Computed values

| crystal | symmetry | functional | result |
|---|---|---|---|
| NaPuSiS4 | P-1, No. 2 | r²SCAN | effective mass of electrons 10.00 m_e |
| C$_7$H$_4$FO$_5$PZn$_2$ | #14 | r²SCAN+rVV10 | effective mass of electrons 11.00 m_e |
| LaMgPt$_4$Al$_2$ | #166 | r²SCAN | La 5d projected DOS at the Fermi level (states/eV per La atom) 0.56; La 4f projected DOS at the Fermi level (states/eV per La atom) 0.082; Pt 5d projected DOS at the Fermi level (states/eV per Pt atom) 0.17; Al 3p projected DOS at the Fermi level (states/eV per Al atom) 0.40 |
| Pa2Ir6B | Fm-3m | r²SCAN | total DOS at the Fermi energy calculated with SOC 0.50 per eV per atom |
| Ca$_2$InCl$_5$ | #63 | r²SCAN+rVV10 | absolute value of eQV_zz/h at the indium nucleus 73.4 MHz; maximum indium nuclear quadrupole resonance (NQR) frequency 12.1 MHz |
| AlVO4 | Pnc2 | r²SCAN | shortest V–O bond length 1.72 Å; shortest Al–O bond length 1.87 Å |
| BiSbSeBr | #166 | r²SCAN+rVV10 shifted to the HSE06 gap | ordinary index n$_o$ at 589 nm (E ⊥ c) 3.76; refractive index for 589 nm light polarised parallel to the c-axis 3.11 |
| ScCoPdIn | #216 | r²SCAN | CIELAB lightness L* 76; redness (a*) -4; CIE 1976 b* coordinate 10; C*$_{ab}$ 11 |
| C$_{11}$H$_7$Cl$_3$N$_2$O | #2 | r²SCAN+rVV10 | n(N 2p) per atom summed over filled states 3.6; N 2p-band center vs. VBM (occupied states) -4.66 eV; n(Cl 3p) per atom summed over filled states 5.0; Cl 3p-band center vs. VBM (occupied states) -3.41 eV |
| C$_7$H$_6$ClNO$_5$ | #4 | r²SCAN+rVV10 | shortest H–O bond length 0.97 Å; shortest C–H bond length 1.08 Å; shortest C–O bond length 1.22 Å; shortest C–N bond length 1.33 Å; d$_{NN}$(C–C) 1.38 Å; shortest C–Cl bond length 1.72 Å |
| γ-Na2BeF4 | Pnma | r²SCAN | elastic stiffness C11 54.2 GPa; elastic stiffness C12 29.6 GPa; elastic stiffness C13 31.1 GPa; elastic stiffness C22 70.0 GPa; elastic stiffness C23 32.0 GPa; elastic stiffness C33 82.8 GPa |
| Ni$_9$Al$_3$C | #123 | r²SCAN | average Bader volume of Ni 12.8 Å³; average Bader volume of Al 5.9 Å³; average Bader volume of C 7.3 Å³ |
| FeIrZn | #44 | r²SCAN | average Bader volume of Fe 10.6 Å³; average Bader volume of Ir 18.7 Å³; average Bader volume of Zn 11.1 Å³ |
| aluminum oxide hydroxide | #36 | r²SCAN+rVV10 | V$_{zz}$ at the Al nucleus 0.59 ×10²¹ V/m²; (V$_{xx}$ − V$_{yy}$)/V$_{zz}$ at the Al site 0.58; absolute value of eQV_zz/h at the aluminum nucleus 2.10 MHz; maximum aluminum nuclear quadrupole resonance (NQR) frequency 0.596 MHz; V$_{zz}$ at the H nucleus 2.96 ×10²¹ V/m²; (V$_{xx}$ − V$_{yy}$)/V$_{zz}$ at the H site 0.02 |
| TlTaO$_3$ | #163 | r²SCAN+rVV10 | in-plane (ab) hole effective mass 0.52 m_e; c-axis hole effective mass 1.2 m_e |
| BaPt$_2$Ge$_2$ | #12 | r²SCAN | elastic stiffness C11 124 GPa; elastic stiffness C12 71.4 GPa; elastic stiffness C13 47.7 GPa; elastic stiffness C22 140 GPa; elastic stiffness C23 21.0 GPa; elastic stiffness C33 75.4 GPa |